DFT results

harmonic transition-state theory on rev-vdW-DF2 run on the reaction NiCp2* → Ni(cyclo[CCHCHCHCH])(Cp)* + H* on Ni/Si-terminated NiSi(111) precovered with 5.2 CH3 per nm², 1.54 nm² cell (remark: this method missed its lab check on clean surfaces' barriers; the barrier may be too high, as the path starts above the reactants' lowest state; the layer rearranges into a higher form than its reference, and a lower one may exist; may be too fast, as any rise to the separated fragments isn't counted) finished: log10 of the forward rate constant in s⁻¹ (200 °C) = 0.5, log10 of the forward rate constant in s⁻¹ (300 °C) = 2.7, log10 of the forward rate constant in s⁻¹ (400 °C) = 4.3, log10 of the reaction probability per collision from the gas (300 °C, if the layer doesn't block it) = -12.4
RPBE on r2SCAN geometries run on IrSi (space group Pnma), neutral Ir vacancy (remark: not checked against measurements) finished: formation energy (against bulk Ir) = 1.65 eV
optB86b-vdW run on monolayer GaSe-type AlSe on a polar monolayer of CuInP2Se6, √3×√3 on 1×1 cells, rotated by 30°, the polar layer strained to fit, as the polar layer's dipole switches from away from GaSe-type AlSe to toward it (remark: not checked against measurements) finished: change in the electrostatic potential step (vacuum above minus below) = 0.575 V, change in the mean electrostatic potential at GaSe-type AlSe's atoms relative to the polar layer's = 0.262 V
RPBE on r2SCAN geometries run on amorphous Ru₄₆W₂₈N₂₆ with one W atom replaced by Zn, sample mean, one value per site (remark: not checked against measurements; a learned potential made the glass; only 2 sites gave a value) finished: substitution energy (against bulk Zn and bulk W) = 0.95 eV
RPBE//r2SCAN+rVV10 run on MgF₂(110) surface, reaction Mg(OiPr)* + F* + iPrOH(g) → Mg(OiPr)2* + HF(g) at a top Mg atom (originally bonded to 5 F), 1.58 nm² surface cell (remark: not checked against measurements; a state may be metastable) finished: reaction energy of the ligand's uptake = 1.91 eV
PBEsol+SOC + Landauer transport run on Si-doped Σ9 (114)[1-10] symmetric tilt grain boundary in fcc Ir, substitutional at Ir site, 3.19 solute atoms/nm² (remark: the same calculation in r2SCAN missed its lab check on pure metals' clean boundaries; a lower structure may exist; may not be converged) finished: specific resistance added to the clean boundary's = 0.075 fΩ m², specific resistance = 0.659 fΩ m², mean electron reflection probability = 56.2 %, Landauer conductance per area = 0.8533 ×10¹⁵ S/m²
rev-vdW-DF2 run on reaction Al(C2H5)3* → Al(C2H5)2* + C2H5* on Al-terminated γ-TiAl(110) precovered with 8.8 Cl per nm², surface cell area 1.37 nm² (remark: this method missed its lab check on clean surfaces' barriers; the surface itself rearranges; counts from the reactant's rearranged layer; the top may be too high, as its layer is in a higher form than the reactant's; the search may have missed a lower arrangement of the layer; may include a further rebuilding of the surface; the layer is metastable; it binds differently on the clean surface) finished: energy of the transition state less that on the clean surface, both relative to the gas = 0.88 eV
RPBE run on diffusion of the pair of substitutional Mg and a vacancy on Ni sites along the Σ3 (111)[1-10] symmetric tilt grain boundary in CsCl-type NiAl (remark: not checked against measurements) finished: segregation energy from the same defect in bulk NiAl (negative if bound) = -0.76 eV
rev-vdW-DF2//r2SCAN+rVV10 run on MnCl₂(10-14) surface, reaction Mn(dmpe)* + 2 Cl* → Mn vacancy + MnCl2(dmpe)(g) (dmpe = 1,2-bis(dimethylphosphino)ethane) at a top Mn atom (originally bonded to 5 Cl), 1.58 nm² surface cell (remark: not checked against measurements) finished: desorption energy of the etch product = 2.47 eV
r²SCAN run on molybdenum silicide (Mo₃Si) (space group Pm-3n, #223), Ru diffusing by the vacancy mechanism, Mo-site substitutional–vacancy pair, vacancy also on the Mo site (remark: this method missed its lab check; an upper bound) finished: activation energy of diffusion at a fixed vacancy concentration = 2.60 eV
ωB97M-V//r2SCAN+rVV10 run on amorphous HfOF₂, reaction Hf(acac)3* + F* + Sn(acac)2(g) → Hf(acac)4* + SnF(acac)(g) at a top Hf atom (originally bonded to 6 F), 1.39 nm² surface cell (remark: not checked against measurements; a state may be metastable; crowded by its periodic images; one site of one small amorphous model) finished: reaction energy of the ligand's uptake = 0.48 eV
rev-vdW-DF2 run on the reaction AlH(CH3)2I* → Al(CH3)2I* + H* on Al/Cu-terminated θ-CuAl2(101) (remark: this method puts whole depositions too far uphill; a bond is so stretched that an adsorbate may be little more than its pieces; an adsorbate has partly split) finished: reaction energy (each species adsorbed separately) = 0.01 eV
PBEsol run on Ru(0001) surface with a (2×2) overlayer of O in hcp hollows at 0.25 ML coverage, band of the skeletal bend at N bonded to two C and two Ru (the higher in wavenumber of 2 such; one mode per cell) at the reacting site after the step SiMe3(NMe2) → SiMe3* + NMe2*, cell area 1.0 nm² (remark: such values missed their lab check in r2SCAN+rVV10; the product may have lower forms) finished: harmonic wavenumber = 537 cm-1
HSE06 run on h-BN, Mg–N defect pair (Mg_B–N_B), at the measured lattice, charge 0, spin 1/2, about C1 symmetry, nucleus: N with 3 N at 1.31 to 1.41 Å, part of the defect and with the most spin finished: principal ¹⁴N hyperfine value (smallest in size) = 15.8 MHz, principal ¹⁴N hyperfine value (middle in size) = 16.1 MHz, principal ¹⁴N hyperfine value (largest in size) = 105 MHz, core-polarization part of the isotropic ¹⁴N hyperfine coupling = -30.3 MHz
B3LYP-D4/C-PCM with no outer waters run on [Ba(C₆H₆O₇)(H₂O)₈] (solvent: water), distorted bicapped square antiprismatic, singlet, ligand bound by 1 alcohol OH and 1 carboxyl O, protonated at carboxyl O and coordinated alcohol O; ligand, in any protonation state: citrate finished: bond length from Ba to the ligand's carboxyl O = 2.769 Å, bond length from Ba to the ligand's alcohol OH = 2.861 Å, shortest bond length from Ba to water = 2.851 Å, longest bond length from Ba to water = 3.031 Å
RPBE on r2SCAN geometries run on Sb₂Te₃, Te PKA, tetradymite, CN = 3 (Sb), 140-atom cell, T = 0 K, r2SCAN+rVV10 cell parameters, knock-on direction ≈3° off [0001] and 53° off the line to a bonded neighbour, straight path missing the Te atom 3.8 Å ahead by 2.3 Å, E_PKA = 11.9 eV, single trajectory (remark: not checked against measurements) finished: potential energy over the perfect crystal's (at the trajectory's highest frame) = 8.09 eV
harmonic transition-state theory on RPBE//rev-vdW-DF2 run on H loss from CH₄* to give CH₃* and H* on the Si-terminated (10-12) facet of NbSi₂ already carrying 15.6 Si adatoms per nm², surface cell area 1.53 nm² (remark: the layer has a lower arrangement that the search missed; the layer is metastable; may be too fast, as any rise to the separated fragments isn't counted) finished: log10 of the reaction probability per collision from the gas (300 °C) = -19.6
LAK on r2SCAN geometries run on amorphous Ga-Zn oxide (Ga:Zn = 5:1), Ga atom (bonded to 4 O; 3.50 Å from the defect) at an O vacancy (charge 0; the missing O was bonded to 2 Ga and 1 Zn; nearest metals Ga at 1.6 Å, Ga at 1.7 Å, Zn at 2.6 Å, Ga at 3.0 Å and Ga at 3.3 Å) (remark: such values missed their lab check; a learned potential made the glass) finished: quadrupole coupling C_Q of ⁷¹Ga = -7.6 MHz
r2SCAN on r2SCAN+rVV10 geometries run on (101) face of alpha-cristobalite SiO₂ with 2.4 O-bound trimethylsilyl groups and 2.4 OH groups per square nanometre, C atom (in a molecule with no bond to the surface; bonded to 3 H and N; one of 8 alike) of intact adsorbed Zr(NMe2)4, adsorbed at an areal density of 0.61/nm² (remark: one of several forms of this termination) finished: Bader charge of C (ground state) = 0.41 e, Bader charge of C (with the core hole, counting its charge) = -0.74 e, adsorbate's gain of Bader electrons with the core hole (which overstates the charge transfer) = 0.05, range of the initial-state C 1s shifts over the like atoms (highest less lowest) = 0.35 eV
HSE06 ΔSCF run on Si₃N₄ capped with SiO₂, N atom (bonded to 3 Si at 1.75 to 1.90 Å; 3.2 Å from the defect's centre; 3.1 Å into the amorphous Si3N4 from the interface) at an O vacancy (charge 0; 0.3 Å into the amorphous Si3N4 from the interface) in a stack (remark: atoms' shifts narrowly missed their lab check; one small model of the interface) finished: core-level N 1s binding-energy shift (relative to the mean line inside the amorphous Si3N4 without the defect) = 0.42 eV
r2SCAN-D4//ωB97X-D3(BJ) run on bimolecular oxidative-addition reaction between Ru(CH₂CHCHCH₂)(CO)₂(g) and CH₃CH₂I(g) producing Ru(CH₂CHCHCH₂)(C₂H₅)I(CO)₂(g) (remark: the same calculation in ωB97M-V missed its lab check on transition metals' reaction enthalpies; the path may end in a higher isomer of the product) finished: reaction enthalpy at 298 K = -84.2 kJ/mol
one-shot HSE06 on r2SCAN+rVV10 orbitals and geometries run on freestanding (111)-oriented ZrO₂ thin film 5 cation layers thick, cut from the ferroelectric orthorhombic Pca2_1 phase, polar c axis, coverage of 1 HCl per 46 Å² on each face (remark: not checked against measurements; it may have no barrier to the lower form; sensitive to the arrangement of H; only metastable; the k-mesh can miss a band edge) finished: ionisation energy (polarization's positive face) = 7.16 eV, electron affinity (polarization's positive face) = 2.98 eV
r²SCAN run on amorphous Ga-Zn mixed oxide with a molar Ga-to-Zn ratio of 1:1, O atom (bonded to 2 Ga and 1 Zn; 3.30 Å from the defect) at an O vacancy with one H 2.4 Å away (charge -1; as H on metal; the missing O was bonded to 1 Ga and 2 Zn; the metals nearest to the vacant site are Ga at 1.4 Å, Zn at 1.6 Å, Zn at 1.7 Å, Ga at 3.3 Å and Ga at 3.4 Å) (remark: not checked against measurements; a learned potential made the glass; metals trap two of the electrons; without the cell's charged background, about 0.2 eV higher per unit of positive charge; with the core hole its sign may differ) finished: initial-state O 1s binding-energy shift (relative to its element's mean in the defect-free film) = -0.09 eV, initial-state O 1s binding-energy shift (relative to the same atom without the defect) = -0.08 eV
r2SCAN+rVV10 run on hydroxylated monoclinic-phase HfO₂ (-111), OH site density 2.3 per nm² terminal plus 2.3 per nm² bridging, reaction Ru(dmbd)(CO)3 → Ru(dmbd)(CO)2* + CO (neutral ligand's displacement; dmbd = 2,3-dimethylbutadiene), 1.31 nm² surface cell finished: zero-point correction to the activation barrier (from the adsorbed state) = -0.06 eV, zero-point correction to the transition-state energy (relative to the separated reactants) = -0.05 eV, zero-point correction to the adsorption energy before reaction = 0.01 eV, zero-point correction to the reaction energy (from the separated reactants to the separated products) = -0.07 eV